Computed values

| Formula | Symmetry | System | Theory | Remark | Result |
|---|---|---|---|---|---|
| HfPt₆Cu | P4/mmm | Ni-for-Cu substitution (NiCu), 1 out of 4 | r2SCAN+rVV10 | doubtful | net spin magnetization integrated over the cell 1.64 μB |
| Ta₃CrC₄ | P4/mmm | vanadium-for-Cr substitution, 1 out of 4 | DFT (PBEsol) | - | a-axis lattice constant 3.106 angstrom; lattice parameter c 8.705 angstrom; average distance from the dopant site to its 6 nearest neighbors 2.179 angstrom; volume change per atom 0.026 % |
| In₅P₂As₃ | C2 | - | r2SCAN meta-GGA | - | ΔHf -0.4 eV per atom |
| (11-20)-oriented Hf₂ZrSiC₄ surface | P3m1 | 8.7-Å-thick slab | HSE06 hybrid DFT | - | mean nearest-neighbour distance 2.015 angstrom; film thickness measured between the outermost atomic centers 7.238 angstrom; min. internuclear distance 1.784 angstrom |
| HfTi₃Ni₄Si₄ | P-43m | neutral antisite Ni on the Si sublattice (NiSi) (site 2 of 2), cell size N_atoms = 24 | DFT (PBEsol) | doubtful | net spin magnetization integrated over the cell 0.107 μB; max. atomic spin moment ms 0.025 μB |
| Na2MnH6 | Fm-3m | - | mTASK | - | me* 0.66 mₑ |
| K₂PdCd₂Cl₈ | C2/m | - | DFT (PBEsol) | doubtful | hole effective mass (harmonic mean over directions) 2.620 mₑ |
| Ga₃Al₄N₇ | C2/m | Hg-for-Al substitution (HgAl) (site 2 of 2), 1 out of 16 | HSE06 hybrid DFT | - | theoretical largest spacing between adjacent energy levels near the Fermi level 1.995 eV; theoretical energy gap between occupied and unoccupied states 0.771 eV; net spin magnetization integrated over the cell 1 μB; max. atomic spin moment ms 0.196 μB |